DFT results

Compound, Case, Method, Remark, Result
clean Ru(0001) surface, "Si atom (bonded to 2 N and 2 C) of intact adsorbed SiMe2(NMe2)2, coverage 0.99 per nm²", r2SCAN+rVV10, -, d_Si-N 1.80 Å; minimum Si–C bond length 1.85 Å; longest Si–C bond 1.88 Å; Δz above the uppermost heavy atom of the adsorbate-free surface 3.1 Å
glassy LaAlO3, "reaction La-O + HF → La-F + H-O of one molecule with one La-O bond, at one 2.22 Å bond picked for a low product, with the attacked La bonded to 6 O, and the leaving O to 3 La at angles of 118° and 127° to the bond", r2SCAN+rVV10, a learned potential made the glass; other bonds change too; the molecule falls apart with no barrier; the attacked bond doesn't fully break, ΔE_ZPE for the reaction (starting from the free gas and the empty glass) 0.11 eV
the gas-phase dissociation BCl2(OMe) → BCl2 + OCH3, -, r2SCAN-D4//ωB97X-D3(BJ), not checked against measurements, bond dissociation energy at 0 K 5.44 eV
bare Mo(110), "reaction [C3H5O]* + MoCl5 → Cl* + [C3H5O]MoCl4* at a full inhibitor layer of acetone (bound by acetone → C3H5O* + ½ H2; 4.6 per nm²), 1.54 nm² cell", optB88-vdW//r2SCAN+rVV10, not checked against measurements; the top may be a constrained point on the way into the layer, ΔE‡ relative to the separated reactants -1.37 eV